{"formula": "Si(001)-2×1 with all other surface sites capped by H", "case": "band of the antisymmetric Si-H stretch of SiH3 bonded to Si (2 modes per cell) at the reacting site after the step Si2H6(g) → Si2H5* + H* (at the two atoms of one dimer (bare Si and bare Si)), 2.4 nm² supercell", "xc": "r2SCAN+rVV10", "remark": "the product may have lower forms", "mean length of the stretching bonds [Å]": 1.485, "Cartesian force constant between the bond's two atoms (along the bond) [eV/Å²]": 16.6}
{"formula": "bare Ru(0001) versus hydroxylated monoclinic ZrO2(-111), with 4.5 bridging OH per nm²", "case": "initial uptake of RuO4 with no inhibitor, precursor at 10 Pa", "xc": "transition-state theory on rev-vdW-DF2//r2SCAN+rVV10 (no better than guessing on published processes)", "remark": "this method missed its lab check on sticking probabilities; first steps on ideal surfaces, not a film's selectivity; the limits are for a further step that takes 1 s or no time; this approach missed its lab check on selectivity; uptake on Ru(0001) may be too high", "lower limit of log10 of the uptake rate on Ru(0001) over that on ZrO2 (150 °C)": 2.5, "lower limit of log10 of the uptake rate on Ru(0001) over that on ZrO2 (250 °C)": 2.8, "lower limit of log10 of the uptake rate on Ru(0001) over that on ZrO2 (350 °C)": 3.0, "upper limit of log10 of the uptake rate on Ru(0001) over that on ZrO2 (150 °C)": 7.3, "upper limit of log10 of the uptake rate on Ru(0001) over that on ZrO2 (250 °C)": 9.2, "upper limit of log10 of the uptake rate on Ru(0001) over that on ZrO2 (350 °C)": 10.4}